Simulation summary

Q: What does DFT-PBEsol give for antisite disorder in Zr2Si (I4/mcm) (long-range order parameter 0.74, where 1 is ordered and 0 random)?
A: The closest Si···Si contact is 2.35 Å, the shortest Si–Zr distance is 2.51 Å and the closest Zr···Zr contact is 2.64 Å.